Computed values

the gas-phase protolysis Co(acac)2 + HN(CH3)2 → Co(N(CH3)2)(acac) + Hacac, Hacac: acetylacetone (enol), acac: acetylacetonate; ωB97X-D3(BJ); distance between the Co and O atoms of the reacting bond in the first reactant: 1.95 Å; Mayer bond order (MBO) of the reactive Co–O bond in the first reactant: 0.97; first reactant's Hirshfeld charge on cobalt: 0.43 e; d(H–N) of the reacting bond in the second reactant: 1.01 Å; Mayer bond order in reactant 2 of the H–N bond involved in the reaction: 0.98